DFT results

Compound & Space group & System & measured & Method & Remark & Result \\
\hline
Mo1 Te2 & P$\bar{6}$m2 & +1% (0001) biaxial strain & - & LDA & - & ΔE vs. the undeformed cell 2.308 meV atom⁻¹; mean biaxial stress (tension positive) 1.448 GPa \\
S1 Sb1 V2 & R3m & - & - & optB86b-vdW & - & volume 16.3 Å³/atom \\
Ag1 Cu1 Sb1 & F$\bar{4}$3m & - & - & PBEsol & - & formation enthalpy 0.22 eV atom⁻¹ \\
Pt2 Sc1 Zn1 & I4/mmm & -2.25% [100] uniaxial strain & - & HISS & - & calculated energy band gap 0.00 eV \\
Au1 Hf4 N2 Zn1 & P$\bar{6}$m2 & - & - & PET-MAD-S 1.6 (machine-learned potential) & - & volume 15.6 Å³/atom \\
In3 Sb1 Te2 & I4/mmm & - & - & HSE06 & - & DOS within ~0.2 eV of E$_F$ 0.305 states/eV per atom \\
Ge1 Hf2 & I4/mcm & - & - & HSE12s & - & volume 19.4 Å³/atom \\
TaNb6Au & Pm-3 & - & - & HSE06 & without LO-TO splitting & top zone-centre optical mode 251 1/cm \\
CsCl-type RuAl & - & -1% (110) biaxial strain & unstrained RuAl (B2, Pm-3m): density = 7.95 g/cm³ & r2SCAN & - & theoretical density 8.125 g/cm3; mean nearest-neighbour distance 2.556 Å; distance from aluminum to the closest atom in its first coordination shell 2.556 Å; maximum first-shell Al–neighbour separation r$_{max}$ 2.586 Å; strain component in the direction normal to (110) 0.718 % \\
Hf5 S6 Ti1 & P$\bar{6}$2m & - & - & PBEsol & - & volume 16.3 Å³/atom \\
FrMnBr2Cl & Cmcm & - & - & r2SCAN+rVV10 & not the ground state & volume 31.4 Å³/atom \\
Ir1 Li1 Si1 Zr1 & F$\bar{4}$3m & - & - & HSE06 & - & calculated energy band gap 2.18 eV \\
NbW2Mo9 & Immm & +0.75% biaxial strain in the (010) plane & - & PBEsol & - & DOS within ~0.4 eV of E$_F$ 0.585 states/eV per atom; ΔE vs. the undeformed cell 2.356 meV atom⁻¹; mean biaxial stress (tension positive) 3.375 GPa \\
Hg3 Se2 Sn2 Te3 & R3m & - & - & optB88-vdW & - & DOS within ~0.2 eV of E$_F$ 0.315 states/eV per atom \\
Ba1 Ni1 Pd1 Si1 & R3m & constrained to the BaPdNiGa lattice & - & BEEF-vdW & - & DOS within ~0.2 eV of E$_F$ 0.711 states/eV per atom; ⟨v$_F$⟩ 4.442 10⁵ m/s \\
Ca4 Cs2 K1 Rb1 Sb4 & I4mm & - & - & SCAN+rVV10 & - & calculated energy band gap 1.88 eV \\
Ca3As2P & P-62m & - & - & r2SCAN & - & calculated minimum vertical band gap 1.340 eV \\
Au1 Sn1 Sr1 Zn2 & Imm2 & - & - & PET-MAD-S 1.6 (machine-learned potential) & - & bulk modulus 59 GPa \\
Au2 Hg1 Sc1 Si2 & P$\bar{6}$m2 & +1.5% (0001) biaxial strain & - & HSE06 & - & DOS within ~0.2 eV of E$_F$ 0.264 states/eV per atom; mean biaxial stress (tension positive) 2.751 GPa \\
As3 Be2 P1 Sn2 & C2 & +3% (001) biaxial strain & - & mBJ & - & calculated minimum vertical band gap 1.408 eV \\
ZnAl2SnN4 & I-42m & - & - & BEEF-vdW & - & effective mass of electrons 0.20 m_e \\
Ga3 Ir2 Ni1 Ti3 & P$\bar{6}$2m & - & - & PBEsol & - & DOS within ~0.2 eV of E$_F$ 0.372 states/eV per atom; Hill-averaged shear modulus G$_H$ 93.29 GPa; Hill-averaged Young's modulus 240.5 GPa; elastic stiffness c11 325.1 GPa; elastic stiffness c12 143.6 GPa; elastic stiffness c13 127.6 GPa \\
CdZnTe2 & I-42d & - & - & PBEsol+D3(BJ) & - & ΔE relative to R3m -17.43 meV atom⁻¹ \\
B3 N2 P1 & Imm2 & -1% (100) biaxial strain & - & r2SCAN & - & volume 7.6 Å³/atom \\
Sc5YN6 & P2/m & - & - & r2SCAN & - & formation enthalpy -2.12 eV atom⁻¹ \\
Sc3Y2GaN6 & P-6m2 & - & - & HISS & - & calculated minimum vertical band gap 2.949 eV \\
NbW6 & R-3m & - & - & HSE12s & - & softest optical mode frequency at q = 0 (negative if unstable) 147.2 1/cm \\
Nb1 O4 Sc1 & C2/m & +0.8% (001) biaxial strain & - & PBEsol & - & softest optical mode frequency at q = 0 (negative if unstable) 67.65 1/cm \\
Cu2SnTe3 & Imm2 & +1% biaxial strain in the (010) plane & - & PBEsol & - & volume 28.3 Å³/atom \\
high-pressure clinoenstatite (MgSiO3) & C2/c & at 8 GPa & MgSiO3 (enstatite, Pbca) at ambient pressure: band gap = 8.8 eV (300 K, normal-incidence specular reflectance) & DD-PBE0 & - & calculated energy band gap 8.83 eV \\
Fr6Te2SeS & P3 & - & - & PBEsol & doubtful & effective mass of electrons 0.23 m_e \\
Ga2 Ge3 In1 La3 Y3 & C2 & - & - & HSEsol+SOC & - & volume 25.5 Å³/atom \\